Calculated properties

* the gas-phase protolysis TaH3Cp2 + CH3C(O)OH → TaH2(CH3C(O)O)Cp2 + H2: ωB97M-V//ωB97X-D3(BJ) (remark: this method missed its lab check on activation energies; part of the path wasn't followed, so the barrier may be higher) 298 K activation enthalpy for the singlet channel measured from the separated-reactant asymptote 85.0 kJ mol⁻¹
* gas-phase Pt(CH₃)F₅ + Al(CH₃)₃ ligand-exchange product complex before dissociation into Pt(CH₃)₂F₄ and Al(CH₃)₂F, spin triplet: ωB97X-D3(BJ) separation of the aluminum and fluorine atoms between which the reaction forms a bond 1.66 angstrom, MBO of the Al–F bond that forms in the reaction 1.10
* amorphous phase of In-Ga-Zn-O with 3:2:1 cation stoichiometry, O atom (neighbours Ga at 1.83 Å (which has 4 O), In at 2.08 Å (5 O), In at 2.23 Å (6 O); 2.41 Å from the defect) at an O vacancy holding one H (charge -1; as H on metal; the missing O was bonded to 2 In and 2 Ga; nearest metals Ga at 1.7 Å, Ga at 1.9 Å, In at 2.9 Å, In at 3.4 Å and In at 3.4 Å): LAK ΔSCF on r2SCAN geometries (remark: not checked against measurements; a learned potential made the glass; it may ionize in a larger cell; metals trap two of the electrons, and in HSE06 such forms are almost never as stable as charge +1; includes a lasting rearrangement of the glass; without the cell's charged background, about 0.2 eV higher per unit of positive charge) O 1s core-level shift (CLS) from the mean O binding energy in the pristine film 0.51 eV
* (111)-oriented CaTiO₃/CaZrO₃ perovskite superlattice, P21/c structure, 1/1 cation layers per period, no external stress, a ≤ b ≤ c in pseudocubic notation: DFT-PBEsol (remark: the same calculation in r2SCAN+rVV10 missed its lab check) wavenumber of the soft transverse optical phonon polarised along a 113 1/cm, soft-mode frequency ωs in the b direction 180 1/cm, soft-mode frequency along the c axis 180 1/cm, relative contribution of the soft mode to the lattice dielectric constant along a 0.34, soft-mode fraction of the ionic dielectric constant along b 0.34, relative contribution of the soft mode to the lattice dielectric constant along c 0.34
* second activated complex formed as HF splits the tantalum–oxygen bond of TaO(OH)₂-OTaO(OH)₂ (a cluster mimicking Ta₂O₅) in aqueous solution, 6 further explicit waters, etchant at 1 mol/L, a path on which the metal first binds the new group; at this point: H transfer: B3LYP-D4/C-PCM Ta(central)–O(leaving) bond length 2.024 angstrom, absolute value of the imaginary frequency 839 1/cm
* LaCl₃ (bulk) (space group P63/m), etch reaction LaCl3(s) + 3 Hdmae(g) → La(dmae)3(g) + 3 HCl(g) (dmae = 2-dimethylaminoethoxide): HSE06-D3(BJ)//r2SCAN+rVV10 (remark: only r2SCAN+rVV10 has a lab check's verdict) energy of the overall reaction per atom removed 4.21 eV
* SiO₂/Si₃N₄, O atom (bonded to 3 Si at 1.74 to 1.96 Å; 4.2 Å from the defect's centre; 1.8 Å into the amorphous SiO2 from the interface) at an O vacancy (charge +2; 5.1 Å into the amorphous SiO2 from the interface) in a stack: r2SCAN ΔSCF on HSE06 geometries (remark: atoms' shifts narrowly missed their lab check; one small model of the interface) oxygen 1s binding energy minus its average over the interior of the amorphous SiO₂ lacking the defect 2.73 eV
* tantalum nitride (TaN) (space group #187), suspended (10-10)-oriented film, 3.05 nm in thickness,, Ta-terminated upper face, dissimilar lower face, 24 atomic layers, I ∥ [0001] at 300 K: RPBE on rescaled r2SCAN geometries (remark: not checked against measurements) width-normalised ballistic conductance for a chemical potential shift of -0.2 eV 11.1 G₀/nm, width-normalised ballistic conductance for a chemical potential shift of -0.1 eV 9.56 G₀/nm, width-normalised ballistic conductance for a chemical potential shift of +0.1 eV 5.95 G₀/nm, width-normalised ballistic conductance for a chemical potential shift of +0.2 eV 4.99 G₀/nm
* Ni(dmap) adsorbed on Al-terminated NiAl(100), dmap: 1-dimethylamino-2-propoxide: rev-vdW-DF2 d_min(Ni–Al), adsorbate Ni to surface Al 2.36 angstrom, shortest adsorbate-surface Ni-Ni bond length 2.63 angstrom, d_min(O–Al), adsorbate O to surface Al 1.90 angstrom, maximum C-C bond length within the adsorbate 1.53 angstrom, intra-adsorbate C–O bond length 1.44 angstrom, intra-adsorbate Ni–N bond length 2.02 angstrom
* amorphous Al2O3 on amorphous InGa3Zn2O8, added O atom (bonded to 1 Ga at 1.90 Å, 1 Zn at 2.04 Å and 2 In at 2.25 to 2.29 Å; 6.5 Å into the amorphous InGa3Zn2O8 from the interface) at interstitial O (charge -2; 6.5 Å into the amorphous InGa3Zn2O8 from the interface) in a stack: PBEsol ΔSCF on HSE06 geometries (remark: atoms' shifts narrowly missed their lab check; one small model of the interface; includes a wider rearrangement of the stack; atoms move off their sites) oxygen 1s binding energy minus its average over the interior of the amorphous InGa₃Zn₂O₈ lacking the defect -0.31 eV, oxygen 1s chemical shift excluding final-state screening, referred to the average photoemission line inside the amorphous InGa₃Zn₂O₈ film without the defect -0.11 eV, final-state term in ΔEB(O 1s), taking the interior mean of the defect-free amorphous InGa₃Zn₂O₈ as zero -0.20 eV
* dimerized Si(100)-(2×1), θ(H) = 1 ML, one H on every dimer atom, reaction Si-H* + CoCp(CO)2 → Si-Co(CO)2* + CpH (ligand exchange on a hydrogen-ended surface), 1.18 nm² surface cell: r2SCAN+rVV10 (remark: not checked against measurements) E_ads of the unreacted molecule (negative = bound) -0.42 eV, reaction energy from separated reactants to separated products 0.35 eV, reaction energy ΔE, separated reactants → adsorbed products (before desorption) -0.71 eV, product desorption energy 1.07 eV
* single sodium atom on the ruthenium (0001) surface covered by a full monolayer of hydrogen at fcc hollow sites: transition-state theory on RPBE with r2SCAN+rVV10's prefactor (remark: the same calculation in r2SCAN+rVV10 missed its lab check on barriers; only a scale, as the barrier is under 3 kT) Γ_hop per path in the easiest direction at 250 °C 4.1e+11 s⁻¹, Γ_hop per path in the easiest direction at 400 °C 6.7e+11 s⁻¹